DFT results

zinc-blende CdTe, [110] axis strained uniaxially by -1.6%
functional: bond-order (force field)
energy relative to the unstrained structure: 1.198 meV per atom
tension-positive uniaxial stress: -0.700 GPa

Cu2HgSnS3Te [Cm]
functional: HSE06
ω_max(Γ) of the simulation cell: 337.4 1/cm

tetragonal TiSe2 [P42/mnm]
functional: AM05
density of states within about 0.2 eV of the Fermi energy: 0.207 states/eV per atom

tetragonal PtAu [P4/mmm], SL with (m, n) = (3, 3)
functional: PBEsol
theoretical bandgap energy: 0.0 eV
observed: Au0.5Pt0.5 (alloy): band gap 0 eV (metallic, no gap)

monoclinic Li2InYSe4 [P2/m]
functional: PET-MAD-S 1.6 (machine-learned potential)
bulk modulus K: 43 GPa

orthorhombic Cu2SnS3 [Imm2]
functional: PBEsol
density of states within about 0.2 eV of the Fermi energy: 0.067 states/eV per atom

Y2AgSi [Fm-3m]
functional: HSE12s
density of states within about 0.2 eV of the Fermi energy: 0.562 states/eV per atom
average vF: 4.035 10⁵ m/s

AgTaCl6 [R-3], at 0.5 GPa
functional: HISS
remark: without LO-TO splitting
highest Γ-point phonon frequency: 395 1/cm